[r2SCAN+rVV10] (110) surface of tantalum carrying 0.8 F per nm² on the terrace, etch step *TaO + *F → TaOF(g) (the Ta is an adatom, and takes F from the terrace), 1.23 nm^2 surface supercell: tantalum-fluorine distance in the transition-state geometry, for the bond that forms = 2.37 angstrom, Ta–F distance at the saddle point, shorter of two bonds broken by the reaction = 2.63 angstrom, Ta-F interatomic distance at the saddle point, longer of two bonds the reaction breaks = 4.12 angstrom, lower-bound estimate of the imaginary harmonic frequency at the transition state = 135 cm-1